Formula & Space group & Case & observed & Method & Remark & Result \\
\hline
InGaAl4As4P2 & Cm & - & - & DFT-LDA & - & orientationally averaged effective hole mass (harmonic average) 0.216 m_e \\
ordered Mg0.2Zn0.8S0.6Se0.4 & Imm2 & - & - & PET-OMat-S (machine-learned potential) & - & lowest optical phonon frequency at Γ (imaginary shown as negative) 49.85 cm-1 \\
gray arsenic & R-3m & +2.4% biaxial strain parallel to (0001) & unstrained As (arsenic type, R-3m): a = 3.768, c = 10.574 Å; unstrained As (grey, R-3m): density = 5.73 g/cm³ (293 K) & r²SCAN+D3(BJ) & - & a-axis lattice constant 3.849 Å; lattice parameter c 10.20 Å; ρ 5.703 g/cm³; average nearest-neighbor distance ⟨dNN⟩ 2.546 Å; shortest bond length from As to its first coordination sphere 2.546 Å; distance from arsenic to the furthest atom in its first coordination sphere 2.546 Å \\
TiPt5P & P4/mmm & +3% (001) biaxial strain, out-of-plane dimension fixed & - & PET-OMat-S (machine-learned potential) & - & elastic strain energy 37.97 meV per atom; mean in-plane stress σ∥ (positive = tensile) 12.28 GPa \\
Ru2Co3Pd2 & C2/m & - & - & r2SCAN meta-GGA & - & magnetization M 1.01 μ_B/atom \\
PbCu2SiTe4 & I222 & - & - & rev-vdW-DF2 & doubtful: it includes the strain energy of another functional's geometry & ΔEf -0.01 eV/atom \\
Au4Cu3Hg & I4/mmm & - & - & DFT (PBEsol) & - & lowest optical phonon frequency at Γ (imaginary shown as negative) 59.66 cm-1 \\
C18H14O2S2 & P-1 & - & - & PET-MAD-S 1.6+D3(BJ) (machine-learned potential) & - & lowest optical phonon frequency at Γ (imaginary shown as negative) 49.14 cm-1 \\
chalcopyrite CuBSe2 & - & P = 6 GPa & - & DFT (PBEsol) & - & orientationally averaged effective hole mass (harmonic average) 0.332 m_e \\
Cu2SnTe3 & Imm2 & - & - & MS-PBEl & - & calculated energy gap 0.00 eV \\
Cu2CrGeSe4 & I-42m & -1.5% biaxial strain parallel to (001) & - & CHGNet 0.3.0 (machine-learned potential) & - & elastic strain energy 0.732 meV per atom; mean in-plane stress σ∥ (positive = tensile) -0.370 GPa \\
B3 magnesium telluride & - & -3% uniaxial deformation along [111] & - & DFT-LDA & - & threshold energy for strong absorption (10 per micrometer) 3.442 eV; 589 nm reflectivity 22.14 %; RI at 589 nm 2.777; k (589 nm) 0.002; RI at 193 nm 1.451; k (193 nm) 2.535 \\
ScRhSnAl4 & P4/mmm & +1% biaxial strain parallel to (100) & - & SOGGA & - & cell volume per atom 17.8 A^3/atom \\
La2OsRhSi4 & Amm2 & - & - & DFT (PBEsol) & - & ΔEf -0.87 eV/atom \\
C46H26Br6N8O12 & P-1 & P = 3 GPa & - & DD-r²SCANH & - & calculated energy gap 2.96 eV \\
C14H10N4Se4 & P-1 & - & - & r²SCAN+D3(BJ) & - & cell volume per atom 11.0 A^3/atom \\